formula & case & theory & remark & result \\
\hline
β-Si3N4(0001) with 6.0 NH2 and 6.0 NH per nm² & band of the antisymmetric N-H stretch of NH2 bonded to Si (2 modes per cell) at the reacting site after the step N-MoF5* + NH3 → N-MoF4(NH2)* + HF (earlier: MoF6 binds at N-H and loses F as HF; one surface proton had also moved), 1.5 nm² cell & DFT (PBEsol) & not checked against measurements; the product may have lower forms & infrared intensity (per cell, field normal to the surface) 14 km/mol \\
elementary step Al(CH₃)Cl₂* + * → AlCl₂* + CH₃* on Mo(321) & - & RPBE//rev-vdW-DF2 & this method puts whole depositions too far uphill & reaction energy (each species adsorbed separately) -0.59 eV \\
CH$_3$CH$_2$C(a) → CH$_3$CHC(a) + H(a) on the Ru(10-11) facet & - & optB88-vdW//rev-vdW-DF2 & not checked against measurements & reaction energy (each species adsorbed separately) 0.06 eV \\
B- and P-doped silica glass with B:P:Si = 3:2:14 (simulated as Si$_{28}$B$_6$P$_4$O$_{75}$) & one NH3 molecule, at rest in the deepest energy well of a single cell, centered 2.17 Å from the closest atom of the undisturbed matrix, with a closest contact of 1.67 Å between N and B & r²SCAN+rVV10 & the glass is a bond-switching model & harmonic wavenumber of the guest with the glass held still (7th highest mode) 840 cm-1; harmonic wavenumber of the guest with the glass held still (8th highest mode) 830 cm-1; harmonic wavenumber of the guest with the glass held still (9th highest mode) 440 cm-1; harmonic wavenumber of the guest with the glass held still (10th highest mode) 220 cm-1; harmonic wavenumber of the guest with the glass held still (11th highest mode) 200 cm-1; harmonic wavenumber of the guest with the glass held still (12th highest mode) 190 cm-1 \\
CF$_2$/fluorinated rutile-TiO$_2$(110) (F_t 5.2 nm⁻², F_br 5.2 nm⁻²) & coverage 0.87 per nm², reacted: CF4 (with F2 from the surface, unbound) & HSE06-D3//r²SCAN+rVV10 & not checked against measurements; electrons probably enter the slab's conduction band, so it's sensitive to the cell and method; depends on the slab's thickness; the surface is metastable, as it has a lower form; other products may be lower & reactive adsorption energy from the gas (negative if exothermic) -1.17 eV \\
t-HfO$_2$ & $\mathrm{C_{O}}$, chemical potentials referenced to the elemental phases & HSE06 hybrid DFT & an unsure finite-size correction; not checked against measurements & formation energy with Fermi level in mid gap 6.48 eV; most stable charge with Fermi level in mid gap 6 e; formation energy with Fermi level at valence band top (charge +6) -12.47 eV \\
gaseous MnI(CO) & name: carbonyliodomanganese & binary-encounter-Bethe (BEB) theory on Hartree-Fock orbitals with an ωB97M-V threshold & not checked against measurements; Hartree-Fock's electronic state may differ from DFT's & total electron-impact ionization cross section at 8 eV 0.0443 Å²; total electron-impact ionization cross section at 10 eV 0.258 Å²; total electron-impact ionization cross section at 12 eV 1.22 Å²; total electron-impact ionization cross section at 15 eV 2.90 Å²; total electron-impact ionization cross section at 20 eV 5.29 Å²; total electron-impact ionization cross section at 30 eV 8.42 Å² \\
reaction Rh(acac)(CO)2* + O* → Rh(CO)2* + CH3C(O)2CHC(CH3)O* on Rh(111) & acac: acetylacetonate & harmonic transition-state theory on RPBE//rev-vdW-DF2 & the saddle is only one stage's, and another may be higher; DFT didn't follow the whole path & log10 of the forward rate constant in s⁻¹ (200 °C, per site at unit coverages) -3.8; log10 of the forward rate constant in s⁻¹ (300 °C, per site at unit coverages) -0.8; log10 of the forward rate constant in s⁻¹ (400 °C, per site at unit coverages) 1.3; log10 of the backward rate constant in s⁻¹ (300 °C, per site at unit coverages) 9.3 \\
a-In–Ga–Zn–O with cation ratio In:Ga:Zn = 4:1:1 & O atom (bonded to 3 In and 1 Zn; 3.04 Å from the defect) at interstitial H (charge +1; as a hydroxyl; nearest metals Zn at 2.3 Å, In at 2.6 Å, Ga at 2.7 Å, In at 2.7 Å and In at 2.9 Å) & HSE06 on r²SCAN geometries & such values missed their lab check; a learned potential made the glass; includes a lasting rearrangement of the glass & quadrupole coupling C_Q of ¹⁷O -1.97 MHz \\
isolated neutral Rb–W diatomic system & lowest state found, classical two-body scattering using the repulsive portion of V(R), COM collision energy & scalar-relativistic ωB97M-V & not checked against measurements & momentum-transfer cross section (at 100 eV) 5.13 Å²; momentum-transfer cross section (at 300 eV) 3.26 Å²; momentum-transfer cross section (at 1000 eV) 1.83 Å²; momentum-transfer cross section (at 3000 eV) 1.01 Å² \\
dissociation of HCN* into CH* and N* on the Si-terminated (112) surface of tetragonal MoSi$_2$ precovered with 16.9 Si/nm² & lateral cell area: 1.24 nm² & harmonic transition-state theory on rev-vdW-DF2 & this method missed its lab check on clean surfaces' barriers; the surface itself rearranges; the layer rearranges into a lower form than its reference; the layer has a lower arrangement that the search missed; the barrier may be too high, as the path starts above the reactants' lowest state; counts from the reactant's rearranged layer; the top may be too high, as its layer is in a higher form than the reactant's & log10 of the forward rate constant in s⁻¹ (200 °C) 0.2; log10 of the forward rate constant in s⁻¹ (300 °C) 2.4; log10 of the forward rate constant in s⁻¹ (400 °C) 4.0; log10 of the backward rate constant in s⁻¹ (300 °C, per site at unit coverages) -0.9 \\
Si & $\mathrm{Zn_{Si}}$–$\mathrm{Sn_{Si}}$ complex, charge -1, spin 1/2, about C3v symmetry, nucleus: Si with 4 Si at 2.35 to 2.36 Å, 5.99 Å from the atom with the most spin, mean of 3 alike & PBEsol on HSE06 geometries & the isotropic part lacks core polarization & isotropic ²⁹Si hyperfine coupling a -8.48 MHz; axial ²⁹Si hyperfine coupling b (A∥ = a + 2b) -1.67 MHz \\